Formula, Space group, Functional, Result
Mo3 Ta2 Ti3, Immm, DFT-r2SCAN, Im ε_inter at ħω = 3 eV 17; Im ε_inter at ħω = 5 eV 17
Bi1 S4 Sc8, I4/m, DFT-r2SCAN, Im ε_inter at ħω = 0.5 eV 59; Im ε_inter at ħω = 0.75 eV 51; Im ε_inter at ħω = 1 eV 36; Im ε_inter at ħω = 1.25 eV 22; Im ε_inter at ħω = 1.5 eV 17; Im ε_inter at ħω = 2 eV 14
Nb1 Si1 Te1, P4/nmm, r²SCAN+rVV10, Im ε_inter at ħω = 0.5 eV 24; Im ε_inter at ħω = 0.75 eV 15; Im ε_inter at ħω = 1 eV 10; Im ε_inter at ħω = 1.25 eV 8.0; Im ε_inter at ħω = 1.5 eV 7.4; Im ε_inter at ħω = 2 eV 9.2
In4 Pt1 Yb1, Cmcm, DFT-r2SCAN, Im ε_inter at ħω = 0.5 eV 113; Im ε_inter at ħω = 0.75 eV 54; Im ε_inter at ħω = 1 eV 34; Im ε_inter at ħω = 1.25 eV 29; Im ε_inter at ħω = 1.5 eV 31; Im ε_inter at ħω = 2 eV 26